crystal; space group; functional; calculated least direct gap [eV]
CsCe(CO3)2; C2/c; HSE06 hybrid DFT; 4.48